Calculations on monoclinic Sr<sub>3</sub>CaO<sub>12</sub> in C2, monoclinic with r²SCAN yield a directionally averaged hole effective mass (harmonic mean) of 2.207 m_0. With LDA, we obtain for In8P7Sb in P-4m2 (remark: doubtful: the gap is so narrow that the bands may be inverted) a directionally averaged hole effective mass (harmonic mean) of 0.060 m_0. With rVV10, we obtain for O1-nickel dioxide in P-3m1, trigonal (under uniaxial strain of +1.5% in the [0001] direction) (remark: doubtful: it relaxed to a cell whose proportions differ from the given one's by over 8%) a directionally averaged hole effective mass (harmonic mean) of 3.358 m_0, a strain-induced change in total energy of 0.305 meV per atom and a uniaxial stress σ (positive in tension) of 0.628 GPa. Calculations on Mg8SeTe7 in Pmm2 (+3% uniaxial strain along [010]) with LDA yield a directionally averaged hole effective mass (harmonic mean) of 0.377 m_0.